DFT results

film of Sb(0001) on Mo2N(001) / r²SCAN+rVV10 / adhesion work (no more than twice the surface energy of the metal): 0.45 J/m²
C24H10Br2F8N4 in P-1, triclinic / r²SCAN+rVV10 shifted to the HSE06 gap / Abbe number (ν_d): 5.5
Mn6OF11 in C2, monoclinic / r²SCAN+U shifted to the HSE06 gap / optical constant n at 589 nm: 1.88
Sm3(BO3)S3 in P-1, triclinic / r2SCAN / m_pol (holes): 1.3 m0
Ni2AuSe4 in P-1, triclinic / r2SCAN / electric field gradient V_zz at Au: 28.0 ×10²¹ V/m² / quadrupole asymmetry parameter for gold: 0.32
CaCo3P2 in C2/m, monoclinic / r²SCAN + spin-orbit coupling / magneto-crystalline anisotropy energy E_MCA: 0.037 meV per magnetic atom / anisotropy field B_a: 1.6 T
type-II clathrate Ge in Fd-3m, As on Ge's site, site 8a at 0.12 0.12 0.12 / r²SCAN with HSE06 band edges (remark: further charges may be stable) / (+/0) level relative to the valence band maximum: 1.40 eV / donor ionization energy (+/0): 0.02 eV; vs observed: Ge (diamond, Fd-3m): defect level below the conduction band 0.013 eV (for As, donor)
Cu2CdGeSe2S2 in Fmm2, holes / HSE06 + spin-orbit coupling / Seebeck coefficient at 600 K and a carrier concentration of 1e+18 cm⁻³: 648 uV/K / Seebeck coefficient at 600 K and a carrier concentration of 1e+19 cm⁻³: 451 uV/K / Seebeck coefficient at 600 K and a carrier concentration of 1e+20 cm⁻³: 266 uV/K / Seebeck coefficient at 600 K and a carrier concentration of 1e+21 cm⁻³: 122 uV/K
MgNi4Ag in F-43m, cubic / r2SCAN / T_C: 195 K
Cs2Mo3O9(SeO3) in P63, hexagonal / r2SCAN / one-dimensional rms displacement of Cs atoms at 0 K: 0.052 Å / one-dimensional rms displacement of Mo atoms at 0 K: 0.035 Å / one-dimensional rms displacement of Se atoms at 0 K: 0.039 Å / one-dimensional rms displacement of O atoms at 0 K: 0.062 Å
Pm-3m K3AuO(100) on I41/a CaWO4(001) / r²SCAN+rVV10 with HSE06 band edges / barrier height for holes going from K3AuO to CaWO4: 2.55 eV / barrier height for electrons going from CaWO4 to K3AuO: -1.62 eV
monoclinic ZrO2 in P21/c, N on O's site next to Sr on Zr's site / r2SCAN / lowest energy found relative to the nearest-neighbour configuration for defects 3.88 Å apart in charge state -3: -0.37 eV / lowest energy found relative to the nearest-neighbour configuration for defects 4.05 Å apart in charge state -3: -0.34 eV / lowest energy found relative to the nearest-neighbour configuration for defects 4.27 Å apart in charge state -3: -0.34 eV / lowest energy found relative to the nearest-neighbour configuration for defects 4.4 Å apart in charge state -3: -0.38 eV / lowest energy found relative to the nearest-neighbour configuration for defects 4.47 Å apart in charge state -3: -0.33 eV / lowest energy found relative to the nearest-neighbour configuration for defects 4.52 Å apart in charge state -3: -0.15 eV